Calculated properties

| compound | space group | case | measured | method | remark | result |
|---|---|---|---|---|---|---|
| Ti4Si3Ge | P2/m | +4.5% uniaxial strain along [100] | - | r2SCAN+rVV10 | - | density of states within about 0.2 eV of the Fermi level 0.573 states/eV per atom |
| Ru2TaMg | Fm-3m | - | - | PBEsol | - | density of states within about 0.2 eV of the Fermi level 0.744 states/eV per atom; mean Fermi velocity 4.123 10⁵ m/s |
| CoPt3 | Pm-3m | - | ordered moment = 1.64 μB (Cu3Au type, for Co, atomically ordered) | vdW-DF-cx | - | density of states within about 0.2 eV of the Fermi level 1.440 states/eV per atom; mean Fermi velocity 3.219 10⁵ m/s; spin polarisation near the Fermi level -41.12 %; largest spin moment on one atom 1.886 μB |
| Cu3Se2 | R32 | - | - | HSE06 | - | density of states within about 0.2 eV of the Fermi level 0.661 states/eV per atom |
| Nb2TiMo | P4/mmm | - | - | HSE06 | - | density of states within about 0.2 eV of the Fermi level 0.950 states/eV per atom; mean Fermi velocity 5.166 10⁵ m/s |
| TiGe | P-6m2 | in the SnGe lattice | - | rSCAN | - | density of states within about 0.2 eV of the Fermi level 0.994 states/eV per atom; mean Fermi velocity 1.695 10⁵ m/s; spin polarisation near the Fermi level 16.13 %; largest spin moment on one atom 1.023 μB |
| AlPtFe2C | P4/mmm | in the Fe2NiAlC lattice | - | HSE06 | - | density of states within about 0.2 eV of the Fermi level 0.267 states/eV per atom; spin polarisation near the Fermi level -41.62 %; largest spin moment on one atom 2.580 μB |
| AlNiMoTa | F-43m | +1.5% [001] uniaxial strain, lateral dimensions fixed | - | LDA | - | density of states within about 0.2 eV of the Fermi level 0.538 states/eV per atom; mean Fermi velocity 2.271 10⁵ m/s |
| Cu2PdSi | I4/mmm | - | - | r2SCAN | - | density of states within about 0.2 eV of the Fermi level 0.298 states/eV per atom; mean Fermi velocity 8.281 10⁵ m/s |
| Nb2Ti | Cmcm | (100) biaxial strain, ε = +1% | - | HSE06 | - | density of states within about 0.2 eV of the Fermi level 1.014 states/eV per atom; energy relative to the unstrained cell 2.336 meV/atom; mean in-plane stress, positive in tension 2.022 GPa |
| Ga3As2Sb | P-3m1 | - | - | PBEsol | - | density of states within about 0.2 eV of the Fermi level 0.419 states/eV per atom |
| Ga4NAs2Sb | R3m | - | - | vdW-DF2 | - | density of states within about 0.2 eV of the Fermi level 0.136 states/eV per atom |
| Sc2Rh4Au2B | I4/mmm | - | - | HSE06 | - | density of states within about 0.2 eV of the Fermi level 0.253 states/eV per atom |
| Ag2Ca3AsP3 | Cm | - | - | LAK | - | density of states within about 0.2 eV of the Fermi level 0.457 states/eV per atom |
| Pd2Ti5 | I4/mmm | - | - | r2SCAN | - | density of states within about 0.2 eV of the Fermi level 1.142 states/eV per atom |
| Hf8NiPd | P4/mmm | +2% uniaxial strain along [110], other dimensions held | - | r2SCAN | - | density of states within about 0.2 eV of the Fermi level 0.902 states/eV per atom; uniaxial stress, positive in tension 3.482 GPa |
| GaNiPdPt | Pmmm | - | - | PBEsol+SOC | - | density of states within about 0.2 eV of the Fermi level 0.944 states/eV per atom; largest spin moment on one atom 0.308 μB; largest orbital moment on one atom, in size 0.019 μB |
| L12 InPt3 | Pm-3m | +1.6% [110] uniaxial strain, lateral dimensions fixed | - | OFR2 | - | density of states within about 0.2 eV of the Fermi level 0.757 states/eV per atom; mean Fermi velocity 3.973 10⁵ m/s; energy relative to the unstrained cell 3.936 meV/atom; uniaxial stress, positive in tension 4.774 GPa |
| PdHf2Sb3 | P-4m2 | - | - | r2SCAN-L | - | density of states within about 0.2 eV of the Fermi level 0.488 states/eV per atom |
| Ti2TaCu6 | P6/mmm | at 3 GPa | - | r2SCAN | - | density of states within about 0.2 eV of the Fermi level 0.459 states/eV per atom |
| ordered Mg0.5Hg0.5S0.75Te0.25 | Pmmm | - | - | r2SCAN+rVV10 | - | density of states within about 0.2 eV of the Fermi level 0.151 states/eV per atom |
| Sc4RuPd2Zn | R-3m | - | - | r2SCAN | doubtful: the k-mesh, or the interpolation on it, may be too coarse | density of states within about 0.2 eV of the Fermi level 0.532 states/eV per atom |
| PtNbS3Se | P3m1 | - | - | r2SCAN+rVV10 | - | density of states within about 0.2 eV of the Fermi level 0.382 states/eV per atom |
| Y2CuZn4Ga3 | P-4m2 | - | - | r2SCAN | - | density of states within about 0.2 eV of the Fermi level 0.308 states/eV per atom |
| Au2Ag5 | I4/mmm | - | - | r2SCAN | doubtful: the k-mesh, or the interpolation on it, may be too coarse | density of states within about 0.2 eV of the Fermi level 0.223 states/eV per atom |
| Mn5Mo2 | I4/mmm | - | - | PBEsol | doubtful | density of states within about 0.2 eV of the Fermi level 1.258 states/eV per atom; spin polarisation near the Fermi level 48.77 %; shear modulus (Hill average) 73.57 GPa; Young's modulus (Hill average) 190.6 GPa; elastic constant C11 183.9 GPa; elastic constant C12 100.1 GPa |
| AlCuAg2 | P4/mmm | - | - | HISS | doubtful: it relaxed to a cell whose proportions differ from the given one's by over 8% | density of states within about 0.2 eV of the Fermi level 0.217 states/eV per atom; mean Fermi velocity 13.90 10⁵ m/s; elastic constant C11 149.0 GPa; elastic constant C12 63.39 GPa; elastic constant C13 112.8 GPa; elastic constant C33 99.17 GPa |
| NbHfS3Te | P3m1 | uniaxial [1-100] strain of +1.5% | - | LDA | - | density of states within about 0.2 eV of the Fermi level 0.563 states/eV per atom |
| PtYP | P-6m2 | - | - | r2SCAN | - | density of states within about 0.2 eV of the Fermi level 0.359 states/eV per atom; mean Fermi velocity 5.591 10⁵ m/s; shear modulus (Hill average) 56.65 GPa; Young's modulus (Hill average) 149.6 GPa; elastic constant C11 257.8 GPa; elastic constant C12 155.2 GPa |
| SrAlO3 | Pm-3m | - | - | WC | - | density of states within about 0.2 eV of the Fermi level 0.775 states/eV per atom |
| MnTiSb | P4/nmm | - | - | r2SCAN+rVV10 | - | density of states within about 0.2 eV of the Fermi level 0.459 states/eV per atom |
| Al6Ag2NiMo | Amm2 | - | - | HSE06 | - | density of states within about 0.2 eV of the Fermi level 0.198 states/eV per atom |